Calculated properties

Task: estimate the r2SCAN+rVV10 result for rhombohedral Bi3PuS8Tl3 (space group R-3m).
Answer: Pu-site μ_spin magnitude (incl. SOC) 3.85 Bohr magnetons

Q: What does DFT-r2SCAN give for orthorhombic In3IrLaMg (space group Pmma)?
A: The optical dielectric constant (real part, 633 nm) is 2.0 and the imaginary permittivity ε″ at 633 nm is 28.

Task: estimate the DFT-r2SCAN result for rhombohedral Mg3Y2Zn3 (space group R3m).
Answer: color coordinate L* 77, CIELAB red-green coordinate a* -3, CIELAB b* -7 and chroma in the CIE L*a*b* colour space 7

Q: What does DFT-r2SCAN give for rhombohedral Ag6In (space group R-3)?
A: The calculated VBM–CBM gap is 0.00 eV.

Q: What does DFT-r2SCAN give for orthorhombic CrFe5 (space group Cmmm)?
A: The Cr local moment is -2.26 Bohr magnetons.

Task: estimate the DFT-r2SCAN result for orthorhombic Cu4FeGe2S8Zn (space group Amm2).
Answer: second-order elastic constant C44 49.2 GPa, second-order elastic constant C55 49.2 GPa and second-order elastic constant C66 20.3 GPa

Task: estimate the DFT-r2SCAN result for monoclinic Mn2NP2Sr2 (space group C2/m).
Answer: second-order elastic constant C46 4.1 GPa

Task: estimate the r2SCAN+U result for orthorhombic Ac3Fe4O12Sr (space group Amm2).
Answer: Fe-site μ_spin magnitude (incl. SOC) 3.80 Bohr magnetons